When W on Ga's site with added H near the interface of amorphous Al2O3 on β-Ga2O3(-201) (7.0 Å into the β-Ga2O3 from interface 1) is calculated with TASK (remark: one site in one model; shallow levels aren't counted; the passivant doesn't stay bonded at the defect; its depth differs with its charge), the preferred charge state for Fermi level at VBM (β-Ga2O3) is 4 e and the ground-state charge q at the n-type limit (E_F = CBM) of β-Ga2O3 is 0.00 e. When a Ga DB (As_2O back-bonded) near Al2O3/GaAs(001) with Ga termination (0.8 Å into the GaAs from interface 1, the upper cation-terminated (001) face of GaAs against Al2O3, total charge 0, reaction: among the atoms of Ga-H + HF, a step that breaks Ga-H, Al-O, Al-O, O-Al and F-H and forms Ga-O, O-Al, O-Al, Al-F, Al-F, Al-O, Al-O and H-H) is calculated with RPBE (remark: one path at one site in one model; the products have a lower arrangement; not checked against measurements), the final-state energy relative to the isolated neutral passivated site and gas-phase HF is 0.21 eV.